First-principles data

Within MACE-MPA-0+D3(BJ) (machine-learned potential), InGaAlSb3 (P3m1) (+6.75% shear strain between [1-100] and [0001]) is found to have an E_strain of 8.364 meV per atom and a shear stress component of 1.300 GPa.
PtAuRuAl (Pmmm) (at 9 GPa) was studied in rSCAN, where its density of states N(E) averaged over approximately EF ± 0.2 eV equals 0.759 states/eV per atom and its mean Fermi velocity ⟨vF⟩ equals 4.114 10⁵ m/s.
A two-dimensional crystal of Mg2SnBr6 was studied in DFT-PBE, where its CBM depth below vacuum equals 3.44 eV.
Within DFT-PBE, InAlNAs (P3m1) is found to have a heat of formation of -0.25 eV/atom.
Within DFT-PBEsol, ordered LiTa0.5Nb0.5O3 (R3) (+4.5% uniaxial strain along [1-100]) is found to have an average volume per atom of 10.8 Å³ per atom.
W4S5Se3 (Cm) (Cm order with 45% unlike pairs) was studied in DFT-r2SCAN, where its calculated band gap Eg equals 0.97 eV.
Pd3Cu3Sn2 (R-3m) was studied in DFT-PBE, where its average volume per atom equals 15.8 Å³ per atom.
Within DFT-PBEsol, zinc-blende Si0.5Ge0.5 is found to have an energy per atom referenced to the Cm structure of -5.45 meV per atom.